Computed values

Task: estimate the r2SCAN result for V4RuGa (P4/mmm).
Answer: shear modulus 111 GPa, Young's modulus 278 GPa, Poisson ratio 0.25, density 7.60 g/cm³, hydrostatic bulk modulus 184 GPa and universal anisotropy index 0.21